At the transition-state theory on r2SCAN+rVV10 level, the reaction Si-O + NH3 → Si-NH2 + H-O of one molecule with one Si-O bond in densified vitreous SiO<sub>2</sub> (at one 1.64 Å bond picked for a low transition state, with the attacked Si bonded to 4 O, and the leaving O to 2 Si at an angle of 122° to the bond) (remark: not checked against measurements; the glass is a bond-switching model; no tunnelling or back reaction) shows a log10(A/s⁻¹) at 25 °C (ZPE term included in A) of 14.7, a log10 of the rate constant in s⁻¹ from the pre-reaction complex at 400 °C of 6.7, a log10(r/s⁻¹) for the per-bond rate r at 400 °C and an equilibrium gas pressure of 1 bar of 0.8, a log10(A/s⁻¹) at 400 °C (ZPE term included in A) of 13.5, a log10 of the rate constant in s⁻¹ from the pre-reaction complex at 900 °C of 9.3 and a log10(r/s⁻¹) for the per-bond rate r at 900 °C and an equilibrium gas pressure of 1 bar of 2.7.

According to transition-state theory on r2SCAN+rVV10, the reaction Si-Si + H2S → Si-SH + H-Si of one molecule with one Si-Si bond in hydrogenated amorphous silicon carbide (SiC:H) with 42% H (modelled as Si40C44H60) (at one 2.31 Å bond picked as typical, with the attacked Si bonded to 1 H, 2 C and 1 Si, and the leaving Si to 2 C and 2 Si at angles of 103°, 113° and 114° to the bond) (remark: not checked against measurements; the glass is a bond-switching model; other bonds change too; no tunnelling or back reaction) has a log10(A/s⁻¹) at 25 °C (ZPE term included in A) of 14.1, a log10 of the rate constant in s⁻¹ from the pre-reaction complex at 400 °C of -3.0, a log10(r/s⁻¹) for the per-bond rate r at 400 °C and an equilibrium gas pressure of 1 bar of -13.6, a log10(A/s⁻¹) at 400 °C (ZPE term included in A) of 13.4, a log10 of the rate constant in s⁻¹ from the pre-reaction complex at 900 °C of 3.8 and a log10(r/s⁻¹) for the per-bond rate r at 900 °C and an equilibrium gas pressure of 1 bar of -5.4.